{"formula": "Ti6NiAl", "sg": "Pm-3", "xc": "HSE06", "volume [Å³ per atom]": 15.7}